Calculated properties

| formula | symmetry | system | method | remark | result | observed |
|---|---|---|---|---|---|---|
| Hf2VIn | P4/mmm | - | DFT (r2SCAN) | - | average volume per atom 19.6 Å^3/atom | - |
| Cr3NiN | P-4m2 | - | hybrid DFT (HSE06) | - | average DOS within approximately ±0.4 eV of the Fermi level 0.706 states/eV per atom | - |
| CSe2 (carbon diselenide) | Pnma | - | BEEF-vdW | - | calculated min. direct gap 2.578 eV | - |
| VMn2Ge | P4/mmm | +2.4% biaxial strain in the (100) plane | DFT-LDA | - | magnetic moment per atom 0.21 Bohr magnetons per atom | - |
| SrCaCu4O6 | P21/m | - | DFT (r2SCAN) | - | arithmetic mean of the Voigt and Reuss shear moduli 24.01 GPa; E_VRH 63.75 GPa; Poisson's ratio ν_H in the Hill approximation 0.328; longitudinal wave speed c_L in a polycrystal 4.309 km s⁻¹; polycrystalline shear wave velocity 2.182 km s⁻¹ | - |
| TiNiAl6 | C2 | uniaxial strain ∥ [100]: -0.8% | DFT (PBEsol) | - | average DOS within approximately ±0.4 eV of the Fermi level 0.412 states/eV per atom; strain energy per atom 0.458 meV/atom; uniaxial tensile stress (negative in compression) -1.316 GPa | - |
| Bi2GaSbTe6 | Cm | - | PET-OMat-S (machine-learned potential) | doubtful: it includes the strain energy of another functional's geometry | enthalpy of formation -0.17 eV per atom | - |
| FePb4S2Te3 | I4mm | - | TASK | - | magnetic moment per atom 0.40 Bohr magnetons per atom | - |
| In2TaNbO8 | P2 | - | DFT (PBEsol) | - | enthalpy of formation -2.39 eV per atom | - |
| C5H5NO3S | P21/c | under 6 GPa | rVV10 | doubtful | direction-averaged hole mass m_h (harmonic mean) 4.837 m_0 | - |
| ordered Zr0.8Ti0.2N | R-3m | - | r²SCAN+rVV10 | doubtful: it includes the strain energy of another functional's geometry | enthalpy of formation -2.04 eV per atom | - |
| AlRu2MoN4 | P3m1 | - | v2-sregTM | - | average DOS within approximately ±0.2 eV of the Fermi level 0.447 states/eV per atom | - |
| Hf2Pt2S6TeSe | P1 | keeping the Ti2Pt2S6TeSe lattice | HSE06+D3(BJ) | - | calculated band gap 0.67 eV | - |
| Ni3Cu3Ga2 | Pmmm | (010) in-plane biaxial strain of +1.5% | DFT (r2SCAN) | - | calculated band gap 0.00 eV | - |
| PbZrO3 (PZO) | R-3c | +4.5% shear deformation between [1-100] and [0001] | hybrid DFT (HSE06) | - | calculated min. direct gap 3.507 eV; median energy of optical transitions 7.732 eV; strain energy per atom 4.093 meV/atom; shear component of the stress tensor 2.744 GPa | - |
| MgCoNi3O8 | R-3m | (11-20) in-plane biaxial strain of +3% | hybrid DFT (HSE06) | doubtful: the cells may differ in a second way, such as a distortion that only some of them made, so their differences needn't come from the stated change | average DOS within approximately ±0.4 eV of the Fermi level 0.370 states/eV per atom; strain energy per atom 11.17 meV/atom | - |
| C3H3N3S3 | P-1 | - | HSE06+D3(BJ) | without LO-TO splitting | ω_max(Γ) 3408 1/cm | - |
| Br (bromine) | Cmce | - | r²SCAN+D3(BJ) | - | calculated min. direct gap 1.676 eV | - |
| HfGeO4 | I41/a | +2.4% biaxial strain in the (110) plane | r²SCAN+rVV10 | - | threshold energy for strong absorption (10 per micrometer) 5.137 eV; reflectance R at λ = 589 nm 12.69 %; index of refraction n for 589 nm light 2.107; Im(ñ) at 589 nm 0.000; index of refraction n for 193 nm light 2.606; Im(ñ) at 193 nm 0.484 | - |
| LaZnGa | Ima2 | - | DFT (r2SCAN) | - | average volume per atom 22.5 Å^3/atom | - |
| Cr2AlC MAX phase | P63/mmc | - | DFT (r2SCAN) | - | bulk elastic modulus 205 GPa | bulk modulus 166 GPa (anvil cell compression) |
| Mg6Zn3HgS2Te8 | Cm | (100) in-plane biaxial strain of -1% | hybrid DFT (HSE06) | - | calculated band gap 1.34 eV | - |
| Fe2PtAl3 | P4/mmm | - | PET-OMat-S (machine-learned potential) | - | enthalpy of formation -0.57 eV per atom | - |
| Cs3K2AgSb2 | R-3m | (10-10) in-plane biaxial strain of -3.6% | DFT (PBEsol) | - | conduction-band effective mass 0.20 m_0 | - |
| IrIn2 | Fddd | uniaxial strain ∥ [100]: -2.25% | hybrid DFT (HSE06) | - | calculated band gap 0.00 eV | - |
| InLiO2 | P63/mmc | - | SCAN | - | conduction-band effective mass 0.33 m_0 | - |
| ordered ScSe0.2S0.8 | Immm | - | DFT (r2SCAN) | - | average DOS within approximately ±0.2 eV of the Fermi level 0.545 states/eV per atom; arithmetic mean of the Voigt and Reuss shear moduli 56.39 GPa; E_VRH 142.9 GPa; Poisson's ratio ν_H in the Hill approximation 0.267; longitudinal wave speed c_L in a polycrystal 6.707 km s⁻¹; polycrystalline shear wave velocity 3.783 km s⁻¹ | - |
| GaBi (gallium bismuthide) | I4/m | - | DFT (r2SCAN) | - | average volume per atom 26.1 Å^3/atom | - |
| C3H6CrN2O6 | P21/m | (001) in-plane biaxial strain of -2.25% | rVV10 | doubtful: the cell isn't fully relaxed | average volume per atom 9.9 Å^3/atom | - |
| Ni3AuIn2 | P6/mmm | - | PET-OMat-S (machine-learned potential) | - | average volume per atom 17.2 Å^3/atom | - |
| C14H14N4O6 | P-1 | under 1.5 GPa | rVV10 | - | lowest optical phonon frequency at Γ (imaginary shown as negative) 46.80 1/cm | - |
| BiNS2F6 | Cmmm | +1.5% shear deformation between [100] and [010] | HSE06+D3 | - | calculated min. direct gap 3.067 eV; strain energy per atom 0.063 meV/atom; shear component of the stress tensor 0.056 GPa | - |